Calculated properties

Compound & Space group & Case & Theory & Computed band gap [eV] \\
\hline
rhombohedral NiRu & #166 & (11$\bar{2}$0) facet, 7.9 Å slab & PBE & 0.00 \\
monoclinic ordered SnS$_{1.5}$Se$_{0.5}$ & #6 & - & PBE+D3(BJ) & 0.70 \\